Calculated properties

DD-RSH-CAM predicts that an As substitutional on S (AsS) in hexagonal CdS has an As–Cd nearest-neighbour bond length for charge 0 of 2.59 Å and an As displacement from the ideal lattice site, charge state 0 of 0.08 Å.
PBEsol gives the band of the in-plane vibration of H bonded to three Co (the 4th highest in wavenumber of 4 such; 6 modes per cell) on Co(0001), with a full layer of H in fcc hollows (cell area 0.8 nm²) (remark: such values missed their lab check in r2SCAN+rVV10) a harmonic freq. (intensity-weighted avg.) of 925 cm⁻¹.
r²SCAN predicts that an O atom (bonded to 3 Zn; to 4 Zn without the defect; 2.85 Å from the defect) at interstitial H (charge +1; as a hydroxyl; nearest metals Zn at 2.4 Å, Zn at 2.5 Å, Zn at 2.6 Å, Ga at 2.6 Å and In at 2.6 Å) in amorphous InGaZnO4 cooled from the melt at 270 K/ps (remark: not checked against measurements; a learned potential made the glass; without the cell's charged background, about 0.2 eV higher per unit of positive charge; with the core hole its sign may differ) has an O 1s XPS binding energy shift (initial-state approximation) referenced to the mean of all O sites in the defect-free film of -0.33 eV and an initial-state O 1s core-level shift (CLS) from the same atom's binding energy in the pristine structure of -0.78 eV.
r²SCAN-D4//ωB97X-D3(BJ) gives dissociative electron ionisation of an isolated MoBr2(CO) molecule into MoBr2⁺, neutral CO and 2 outgoing electrons (remark: not checked against measurements) a thermochemical threshold at 0 K of 9.64 eV.
RPBE on r²SCAN geometries predicts that a Ru substitutional on N (RuN) in Ti2CN (I41/amd) (alloy with an ordered atomic arrangement) (remark: not checked against measurements) has a defect formation energy of dissolved Ru, chemical potentials set by bulk Ru and N2 of 7.33 eV.
r²SCAN on r²SCAN+rVV10 geometries gives a C atom (in C2F3O; bonded to O and C, and to Si and Ni of the surface) of reacted CF3COOH (split into OH (on Si) and C2F3O (on Ni and Si)) on bare NiSi (010) substrate (Pnma axes, b < a, c) (coverage 0.89 × 10¹⁴ cm⁻²) (remark: the thin slab distorts; the surface is metastable, as it has a lower form; other products may be lower) a ground-state QTAIM charge of C of -0.19 e, a final-state Bader charge of C, including the core-hole charge of -0.77 e and a Bader electron gain ΔN of the adsorbate in response to core ionization (overestimates the transferred charge) of 0.82.
PBEsol ΔSCF on r²SCAN geometries gives the Mg-S pair (MgSi–SO) in α-quartz SiO2 (P3221) (charge -2, atom: O with 1 Si at 1.56 Å and 1 Mg at 1.89 Å, 1.9 Å from the defect) (remark: such values missed their lab check) an O 1s binding energy shift with respect to the pristine bulk of -4.10 eV.
r²SCAN ΔSCF gives the Cu interstitial (Cu_i) in α-Al2O3 (R-3c) (charge +1, atom: Al with 6 O at 1.85 to 2.00 Å and 1 Cu at 2.18 Å, 2.2 Å from the defect) (remark: such values missed their lab check, which had only other elements) an Al 2p binding energy shift with respect to the pristine bulk of 0.45 eV, an initial-state component of the aluminum 2p XPS chemical shift, referenced to the defect-free host of 0.64 eV and a core-hole screening component of the aluminum 2p XPS chemical shift vs. the defect-free crystal of -0.19 eV.